First-principles data

At the r2SCAN on r2SCAN+rVV10 geometries level, a surface Mo atom (bonded to H and 10 Mo, and to Si of the adsorbate; level with the adsorbate-free surface's top heavy atom; one of 2 alike) beside reacted SiH4 (split into SiH (on Mo) and 3 × H (on Mo)) on pristine molybdenum (110) substrate (at a coverage of 0.89/nm²) (remark: other products may be lower) shows a Bader charge of Mo (ground state) of 0.10 e, a Bader charge of Mo (with the core hole, counting its charge) of -0.39 e and a range of the initial-state Mo 3d5/2 shifts over the like atoms (highest less lowest) of 0.19 eV.